{"formula": "ordered Mg0.2Zn0.8O", "sg": "No. 82", "xc": "rSCAN", "remark": "doubtful: it includes the strain energy of another functional's geometry", "formation energy [eV per atom]": -1.9}
{"formula": "Cd3In", "sg": "No. 71", "case": "-0.8% axial strain in the [100] direction", "xc": "GGA-PBEsol", "density of states within about 0.2 eV of the Fermi level [states/eV per atom]": 0.316, "mean Fermi velocity [10⁵ m/s]": 12.53, "uniaxial stress, positive in tension [GPa]": -0.954}
{"formula": "Fe2PSe5", "sg": "Imma", "xc": "r2SCAN meta-GGA", "remark": "doubtful: the cell isn't fully relaxed", "magnetic moment [μB per atom]": 0.0}
{"formula": "Al2PAs", "sg": "P-4m2", "case": "+2.4% biaxial strain in the (001) plane, other dimensions held", "xc": "GGA-PBE", "remark": "without LO-TO splitting", "highest zone-center phonon [cm⁻¹]": 377}